Simulation summary

When tetragonal InAg₂BS₄ (space group I4̄) is calculated with HSE06, the unit-cell parameter a is 5.672 Å, the cell length c is 10.10 Å, the ρ_calc is 4.801 g/cm³, the ⟨dNN⟩ is 2.165 Å and the minimum interatomic distance is 1.936 Å.
When a tantalum dopant on a mercury site in zinc-blende HgS (1 in 16) is calculated with PBEsol (remark: doubtful: two programs disagree under PBEsol), the substitutional energy is 0.13 eV.
When a two-dimensional structure of trigonal MnSbTe (space group P3m1) (1 layer) is calculated with rVV10, the ⟨dNN⟩ is 2.704 Å, the thickness between the outermost atoms is 3.575 Å and the unit-cell parameter a is 3.549 Å.
When Zn4SiGeSe8 (space group I-4) is calculated with PET-OMAD-S (machine-learned potential), the volume per atom is 22.9 Å3/atom.
We ran PBEsol on monoclinic Pd₃ZnIr₄La₄ (space group P2/m) and found that its formation energy is -0.68 eV/atom.
We ran PBEsol on Zn substituting for Sc in rock-salt ScS (space group Fm-3m) (12.5% Zn) and found that its mean density of states in a window of roughly ±0.4 eV centred on EF is 0.575 states/eV per atom.
When a bismuth dopant on an iridium site in A15 IrCr₃ (1 in 8) is calculated with r2SCAN, the substitutional energy is 2.98 eV.
We ran r²SCAN50 on P substituting for S (site 3 of 3) in In7GaSe5S3 (space group P3m1) (1 in 12) (remark: doubtful) and found that its theoretical widest DOS gap near the Fermi level EF is 2.163 eV.
We ran PBEsol+SOC on the (100) surface plane of tetragonal NiDySb₂ (space group P4/nmm) (4.3 Å film) and found that its total magnetic moment per atom is 1.13 μB/atom.
We ran PBEsol on Co4PtNi (space group P6/mmm) and found that its vt (polycrystal) is 2.706 km s⁻¹ and its Debye temperature from elastic wave velocities is 401.7 K.
When the (001) surface of Ba2IrO4 (space group I4/mmm) (19.8 Å film) is calculated with MACE-MPA-0 (machine-learned potential), the surface formation energy is 0.43 J m⁻².
When orthorhombic VAg₂BaS₄ (space group I222) is calculated with LDA+SOC, the total magnetic moment per atom is 0.13 μB/atom.
We ran HSE06 on the (100) surface plane of tetragonal Li₂RbF₃ (space group I4/mmm) (5.8 Å film) and found that its theoretical minimum vertical band gap is 7.429 eV.
We ran PBEsol on a (100) thin film of SnIrCa (about 11 Å thick (on the ordered crystal's own axes), with La for the outermost Ca) and found that its vacuum work function is 3.17 eV.
When monoclinic Ta₂ScLaO₈ (space group P2) is calculated with BLYP (remark: doubtful), the harmonic mean of the directional hole effective masses is 3.617 m₀.
When As substituting for Ge (site 4 of 4) in Ge4C (space group P-1) (1 in 24) is calculated with HSE06, the substitutional energy is 0.28 eV.